First-principles data

According to PET-OMat-S (machine-learned potential), NiAuPd3In (P-6m2, hexagonal) has an atomic volume of 16 Å3/atom.

According to DFT (r2SCAN), TaCu5Al4 (P4/mmm, tetragonal) has a D_calc of 7.629 g/cc, a mean nearest-neighbour (NN) spacing of 2.540 Å, a unit-cell edge length a of 2.957 Å, a c of 15.10 Å and an average Cu-site bond length (first coordination sphere) of 2.653 Å.

According to SevenNet-l3i5 (machine-learned potential), CrPd3Rh5 (Imm2, orthorhombic) has a lowest ω_opt(Γ) (< 0 if imaginary) of 82.81 1/cm.

At the r2SCAN-L level, W2Au (C2/m, monoclinic) shows a computed band gap of 0.0 eV.

According to PET-OMat-S (machine-learned potential), LaPd4Al3 (C2/m, monoclinic) ((0001) biaxial strain, ε = +2%) has an energy relative to the unstrained structure of 8.050 meV atom⁻¹ and a mean in-plane stress σ_∥ (positive = tensile) of 3.447 GPa.

At the DFT (LDA) level, C6H6IAs (P21/m, monoclinic) shows a computed lowest direct bandgap of 2.583 eV.

According to DFT (r2SCAN), Nb5Mn4Ru (P4/mmm, tetragonal) (+3% biaxial strain in (001), no Poisson relaxation) has a mean nearest-neighbour (NN) spacing of 2.695 Å, a shortest Mn nearest-neighbour distance of 2.672 Å and a longest center-to-vertex distance in the Mn coordination polyhedron of 2.731 Å.

According to MACE-MPA-0 (machine-learned potential), Hf2NbFe4Ge4 (Immm, orthorhombic) has a formation energy from the elements of -0.4 eV per atom.